Within r2SCAN+rVV10, Pca2₁ Hf0.75Zr0.25O2 with 3.12% Ca on cation sites, compensated by vacancies on 1.56% of O sites (relaxed lattice parameters and positions (zero stress), one Hf23Zr8CaO63 SQS, no configurational averaging) is found to have a ⟨Z*⟩ of Ca of 2.54 e, a ⟨Z*⟩ of Hf of 5.20 e, a ⟨Z*⟩ of Zr of 5.25 e and a ⟨Z*⟩ of O of -2.61 e.

Ca/W co-substituted Pca2₁ ZrO2 (Ca on 3.12% of cation sites, W on 3.12% of cation sites) (relaxed lattice parameters and positions (zero stress), one Zr30CaWO64 SQS, no configurational averaging) was studied in r2SCAN+rVV10, where its ⟨Z*⟩ of Ca equals 2.59 e, its ⟨Z*⟩ of Zr equals 5.38 e, its ⟨Z*⟩ of W equals 6.80 e and its ⟨Z*⟩ of O equals -2.67 e.